Simulation summary

[r²SCAN] O-vacancy defect near the interface of an amorphous HfO2 film on amorphous InGa3Zn2O8, z = 6.3 Å into amorphous InGa3Zn2O8, with z = 0 at interface 1 (remark: one site in one model; shallow levels aren't counted; a nearby site is lower; a lower state of another sort isn't counted; a lower structure may be missing): stable charge with the Fermi level at the VBM of amorphous InGa3Zn2O8 = 2 e, stable charge with the Fermi level at the CBM of amorphous InGa3Zn2O8 = 0.00 e
[TASK] Mg on Ga's site near the interface of amorphous Al2O3 on amorphous InGa3Zn2O8, 2.3 Å into the amorphous InGa3Zn2O8 from interface 1 (remark: one site in one model; shallow levels aren't counted): stable charge with the Fermi level at the VBM of amorphous InGa3Zn2O8 = 0.00 e, stable charge with the Fermi level at the CBM of amorphous InGa3Zn2O8 = -1 e